[r2SCAN, from the optical spectrum] ScMgS₂ in Fd3̄m, #227: intraband plasma energy ħω_p = 3.51 eV
[r2SCAN, from the optical spectrum] CaAl3 in P63/mmc: intraband plasma energy ħω_p = 4.19 eV
[r2SCAN, from the optical spectrum] Co3GeSi5 in P4/nmm: intraband plasma energy ħω_p = 5.73 eV
[r2SCAN, from the optical spectrum] Cu₃LaO₄ in Pm3̄n, #223: intraband plasma energy ħω_p = 1.34 eV
[r2SCAN, from the optical spectrum] Sn2PSe in R-3m: intraband plasma energy ħω_p = 5.93 eV
[r2SCAN+rVV10, from the optical spectrum] GeSbTe in P3̄m1, #164: intraband plasma energy ħω_p = 1.53 eV
[r2SCAN+rVV10, from the optical spectrum] ScYTe₆ in Amm2, #38: intraband plasma energy ħω_p = 5.97 eV
[r2SCAN, from the optical spectrum] 1T-RhTe2 in P-3m1: intraband plasma energy ħω_p = 5.53 eV